Calculated properties

| Compound | Symmetry | Functional | Result |
|---|---|---|---|
| Cs$_{2}$TlIrBr$_{6}$ | Fm$\bar{3}$m, no. 225 | DFT-r2SCAN | density 5.36 g/cm3; cohesive energy per atom 3.05 eV atom⁻¹ |
| SrIn$_{3}$ | I4/mcm, no. 140 | r2SCAN+rVV10 | density 6.48 g/cm3; energy relative to competing phases 86 meV per atom; cohesive energy per atom 2.87 eV atom⁻¹; electronic density of states at the Fermi level N(E$_{F}$) 0.44 per eV per atom |